| Compound | Case | Theory | Remark | Result |
|---|---|---|---|---|
| amorphous SiO2 (4.1 F nm⁻²) | ligand transfer F* + HBr → Br* + HF, which hands Br to a top Si atom (originally bonded to 3 O and 1 F), 1.45 nm² cell | rev-vdW-DF2//r2SCAN+rVV10 | r2SCAN+rVV10 missed its lab check on barriers; one patch of a glass that a learned potential made; the surface is metastable, as it has a lower form | E_a from the adsorbed state 1.80 eV; TS energy relative to separated reactants 1.53 eV; reverse reaction barrier with the products still adsorbed 1.07 eV; max_(i<j) (E_j − E_i) along the reaction path, including desorption 1.80 eV |
| a-InGaZnO (In:Ga:Zn = 1:4:1) | Ga atom (neighbours O at 1.83, 1.85 and 1.86 Å; H at 1.57 Å; nearest metal Zn at 3.01 Å; 1.57 Å from the defect) at an O vacancy with one H 3.1 Å away (charge -1; as H on metal; the missing O was bonded to 3 Ga; the metals nearest to the vacant site are Ga at 1.6 Å, Ga at 2.3 Å, Ga at 2.6 Å, Ga at 3.0 Å and Zn at 3.2 Å) | LAK on r2SCAN geometries | such values missed their lab check; a learned potential made the glass; it may ionize in a larger cell; metals trap two of the electrons, and in HSE06 such forms are almost never as stable as charge +1; includes a lasting rearrangement of the glass | ⁷¹Ga NMR quadrupolar coupling parameter C_Q 13.8 MHz; EFG asymmetry parameter η 0.27 |
| Ru(0001), with a quarter layer of O in hcp hollows (2×2) | O atom (bonded to C and Si) of intact adsorbed (3-aminopropyl)triethoxysilane, coverage 0.57 per nm² | r2SCAN ΔSCF on r2SCAN+rVV10 geometries | not checked against measurements | initial-state part of the O 1s shift (relative to O bonded to C and Si in gaseous APTES, after adding the adsorbate-free surface's work function) 1.97 eV |
| H2 adsorbed on the hydroxylated bixbyite Y2O3 (111) surface (3.1 bridging OH nm⁻²) | coverage 0.52 per nm², intact | r2SCAN+rVV10 | - | shortest H(adsorbate)-Y(surface) bond length 2.66 angstrom; largest change in d(H–H) from the free to the adsorbed molecule 0.009 angstrom |